Formula & Space group & Functional & Result \\
\hline
Nb3IrPd2 & P4/mmm & DFT-r2SCAN & DOS within ~0.2 eV of EF 0.738 states/eV per atom \\
OsCuAl & P4/nmm & DFT-HSE06 & lowest ω_opt(Γ) (< 0 if imaginary) 80.83 cm-1 \\